Computed values

r²SCAN predicts that a tetragonal barium iridium silicide BaIr<sub>4</sub>Si<sub>4</sub>(001) slab in I4/m, no. 87 (4.1 Å thin film) has a surface energy of 1.58 J/m2.
SevenNet-l3i5 (machine-learned potential) gives a tetragonal Co-Sn compound CoSn<sub>4</sub>(110) slab in I4<sub>1</sub>/acd, no. 142 (8.7 Å thin film) a surface energy of 0.53 J/m2.
GGA-PBEsol gives a trigonal gold antimonide Au<sub>3</sub>Sb<sub>2</sub>(10-11) slab in P-3m1, no. 164 (9.5 Å thin film) a surface energy of 0.38 J/m2.
r²SCAN predicts that a NaCl-type CeO(001) slab (9.8 Å thin film) has a surface energy of 1.19 J/m2.
r²SCAN predicts that the (010) surface of AuCoS2 in P2/c (16.6 Å film) has a surface energy of 0.71 J/m2.
SG4 gives the (100) surface of ZrRhCuSi2 in I-4m2 (7.5 Å film) (remark: doubtful: it includes the strain energy of another functional's geometry) a surface energy of 2.40 J/m2.
r²SCAN predicts that the (100) surface of Sr2MgSb2 in Cmc21 (7.1 Å film) has a surface energy of 0.83 J/m2.
HSE predicts that a hexagonal Mg-Cu compound MgCu<sub>2</sub>(10-10) slab in P6<sub>3</sub>/mmc, no. 194 (12.8 Å thin film) (remark: doubtful: it includes the strain energy of another functional's geometry) has a surface energy of 1.17 J/m2.
SevenNet-l3i5 (machine-learned potential) gives the (010) surface of FeCo6Ga3 in P21/m (8.0 Å film) a surface energy of 1.58 J/m2.
WC gives the (100) surface of Y2Pt2In in P4/mbm (3.8 Å film) (remark: doubtful: it includes the strain energy of another functional's geometry) a surface energy of 1.60 J/m2.
GGA-PBEsol gives a monoclinic Pt-Au-Ag compound Pt<sub>2</sub>AuAg<sub>8</sub>(001) slab in C2/m, no. 12 (18.3 Å thin film) a surface energy of 1.62 J/m2.
EAM (force field) predicts that a tetragonal Au-Ag compound AuAg<sub>4</sub>(110) slab in I4/m, no. 87 (13.6 Å thin film) has a surface energy of 1.07 J/m2.